Simulation summary

r2SCAN predicts that MnP-type NiSi [Pnma] has a C11 of 299 GPa, a C12 of 175 GPa, a C13 of 97.1 GPa, a C22 of 244 GPa, a C23 of 153 GPa and a C33 of 251 GPa.
r2SCAN gives NaBrO2 [P21/c] a C11 of 57.9 GPa, a C12 of 10.2 GPa, a C13 of 8.4 GPa, a C22 of 36.0 GPa, a C23 of 18.0 GPa and a C33 of 24.3 GPa.